SiC (4H polytype, (000$\bar{1}$) surface, each top C singly H-terminated), etch step (*Si)3CH + H2O(g) → (*Si)3C(OH) + H2(g) (H2O replacing H), simulation cell of 0.98 nm² by r2SCAN+rVV10 (remark: not checked against measurements; on the hexagonally stacked one of this polytype's two terraces) -> initial-state adsorption energy E$_{ad}$ (negative for binding) -0.17 eV, ΣE(isolated products) − ΣE(isolated reactants) 1.43 eV, ΔE (separated reactants → adsorbed products) 1.38 eV, desorption energy of the gas-phase product 0.05 eV
N dangling bond (backed by three Ga) near the interface of Al$_2$SiO$_5$ on GaN(0001), 1.1 Å into the GaN from interface 2, the N face, (000-1), of GaN against Al2SiO5, total charge 0, reaction: among the atoms of N• + H2, a step that breaks N-H and forms N-H by RPBE (remark: one path at one site in one model; a more direct path may be much lower; not checked against measurements) -> energy barrier from the initial state to the transition state 0.60 eV, reverse reaction barrier 0.60 eV
Σ17 (410)/[001] symmetric tilt GB in a bcc Nb bicrystal by r2SCAN (remark: not checked against measurements; may depend on the cell's size) -> work of separation relative to the crystal's relaxed free surfaces 3.73 J/m²
clean (111)-oriented CoSi$_2$ surface terminating in a silicon–cobalt–silicon triple layer, etch step ClF3(g) → Cl (on 1 Co and 1 Si) + 3 F (each on 1 Si) (ClF3 breaking its Cl-F bond), surface area of 1.10 nm² per cell by r2SCAN+rVV10 (remark: not checked against measurements; no saddle was found) -> E$_a$ from the initial state of the path 0.00 eV
C in Fd-3m, interstitial C next to interstitial H, charge 0, spin 1/2, about Cs symmetry, nucleus: H with 1 C at 1.01 Å, part of the defect, 1.8 Å from the atom with the most spin by HSE06 -> ¹H HFC A$_{xx}$ (principal value of smallest magnitude) -0.03 MHz, intermediate-magnitude principal value of the ¹H hyperfine tensor -3.56 MHz, ¹H A-tensor principal component of greatest magnitude 16.5 MHz
α-quartz SiO$_2$, V$_{Si}$–C$_{Si}$ pair, charge state -3, total spin 1/2, approximate point group C1 by HSE06 (remark: HSE06, which gave the structure, may spread the hole too far) -> combined contribution of all carbon atoms to the net spin magnetisation 0.00 electrons, combined contribution of all oxygen atoms to the net spin magnetisation 0.98 electrons, combined contribution of all silicon atoms to the net spin magnetisation 0.02 electrons
parallel-aligned WSe$_2$ bilayer undergoing in-plane interlayer translation from AbA BcB to AbA CaC registry, biaxial strain ε = +4%, site order: bottom to top, uppercase = anion by rev-vdW-DF2 (remark: the same calculation in r2SCAN+rVV10 missed its lab check; sensitive to the choice of valence shells) -> domain wall width w$_{shear}$ (FK model) 3.47 nm
amorphous oxide with a metal composition of In:Ga:Zn = 1:3:2, Ga atom (bonded to 4 O at 1.85 to 1.88 Å), pristine structure from quench run 5 by LAK on r2SCAN geometries (remark: such values missed their lab check; a learned potential made the glass; the sign means little, as η is near 1) -> ⁷¹Ga QCC (C_Q) 12.2 MHz